{"compound": "SiO2(101) (α-cristobalite, 4.9 single silanols/nm²)", "system": "gain peak (mostly the O-H stretch of OH bonded to Hf and Si) in the infrared difference spectrum (after less before, reacting groups only, field normal to the surface, 20 cm-1 line width) of the step La-O-H* + HfCl4 → La-O-HfCl3* + HCl (earlier: LaCp3 binds at O-H and loses Cp as CpH, then H2O replaces the grafted group's Cp with OH, releasing CpH (twice)), 1.6 nm² cell", "method": "r2SCAN+rVV10", "remark": "not checked against measurements; other bonds also changed, which the equation doesn't show; the product may have lower forms", "IR band strength gained per cell, quoted for a single line with the same peak height [km/mol]": 8.5}